DFT results

Q: What does transition-state theory on optB88-vdW//r2SCAN+rVV10 give for the reaction O-H* + Mo(MeCp)(CO)2(NO) → O-Mo(CO)2(NO)* + MeCpH (Mo(MeCp)(CO)2(NO) = dicarbonyl(methylcyclopentadienyl)(nitrosyl)molybdenum) on methylated amorphous SiO2 with 2.8 Si-CH3/nm² and 1.4 OH/nm² (model of SiOCH) (cell footprint 1.45 nm², gas pressure set to 10 Pa) (remark: r2SCAN+rVV10 missed its lab check on sticking probabilities; one patch of a glass that a learned potential made; the slab may have a lower form)?
A: The Arrhenius activation energy at 250 °C, relative to the adsorbed state is 1.22 eV, the base-10 logarithm of the unimolecular rate constant from the adsorbed state in s⁻¹ at 250 °C is 0.8, the log10 kr (reverse reaction, kr in s⁻¹) at 250 °C is 8.2 and the log10 of the reactive sticking probability at 250 °C is -9.1.

Q: What does transition-state theory on optB88-vdW//r2SCAN+rVV10 give for the reaction [C4H10N]H* + RuO4 → [C4H10N]ORuO2(OH)* at a full inhibitor layer of butylamine (bound by BuNH2 → C4H11N*; 1.7 per nm²), less one molecule per cell, on amorphous Si3N4 surface with 4.3 NH2 nm⁻² and 4.3 NH nm⁻² (cell footprint 1.16 nm², gas pressure set to 10 Pa) (remark: not checked against measurements; a higher saddle may lie on the way; a lower path may exist; an unconfirmed saddle; its edge-sharing tetrahedra may be unusually reactive; one patch of a glass that a learned potential made; the adsorbed precursor is ionized, so this holds only at about one per cell; the slab has a lower form; with estimated vibrations)?
A: The Arrhenius activation energy at 250 °C, relative to the adsorbed state is 0.96 eV and the base-10 logarithm of the unimolecular rate constant from the adsorbed state in s⁻¹ at 250 °C is 1.9.

Task: estimate the transition-state theory on rev-vdW-DF2//r2SCAN+rVV10 result for the reaction Hf(OtBu)4 → C16H35HfO4* + H* (by C-H scission; Hf(OtBu)4 = tetrakis(tert-butoxo)hafnium) at a full inhibitor layer of butanethiol (bound by BuSH → C4H9S* + ½ H2; 5.7 per nm²) on clean ruthenium (0001) surface (cell footprint 1.57 nm², gas pressure set to 10 Pa) (remark: not checked against measurements; from a constrained structure, not a true saddle; the inhibitors move aside, over an unknown barrier; with estimated vibrations).
Answer: Arrhenius activation energy at 250 °C, relative to the adsorbed state 4.91 eV, base-10 logarithm of the unimolecular rate constant from the adsorbed state in s⁻¹ at 250 °C -35.9 and log10 of the reactive sticking probability at 250 °C -51.5

Task: estimate the transition-state theory on r2SCAN+rVV10 result for the reaction Mo(cht)(CO)3 → C10H7MoO3* + H* (by C-H scission; Mo(cht)(CO)3 = tricarbonyl(cycloheptatriene)molybdenum) at a full inhibitor layer of aniline (bound by aniline → C6H6N* + ½ H2; 2.0 per nm²), less one molecule per cell, on bare W(110) (1.48 nm² cell, gas at 10 Pa) (remark: not checked against measurements; with estimated vibrations).
Answer: Arrhenius activation energy at 250 °C, relative to the adsorbed state 0.23 eV, log10 of the attempt frequency for reaction from the adsorbed state in s⁻¹ at 250 °C 13.1, base-10 logarithm of the unimolecular rate constant from the adsorbed state in s⁻¹ at 250 °C 10.9, log10 kr (reverse reaction, kr in s⁻¹) at 250 °C 3.5 and log10 of the reactive sticking probability at 250 °C 0.0

Task: estimate the transition-state theory on optB88-vdW//r2SCAN+rVV10 result for the reaction O-H* + BuCN → O-(BuCN·H)* (BuCN = pentanenitrile) on a-Al2O3 slab with 7.2 surface OH per nm² (cell footprint 1.11 nm², gas pressure set to 10 Pa) (remark: r2SCAN+rVV10 missed its lab check on sticking probabilities; a higher saddle may lie on the way; one patch of a glass that a learned potential made; the slab has a lower form).
Answer: Arrhenius activation energy at 250 °C, relative to the adsorbed state 1.22 eV, base-10 logarithm of the unimolecular rate constant from the adsorbed state in s⁻¹ at 250 °C -0.1, log10 kr (reverse reaction, kr in s⁻¹) at 250 °C 5.9 and log10 of the one-way (forward) rate per site in s⁻¹ at 250 °C, with no reverse reaction -2.2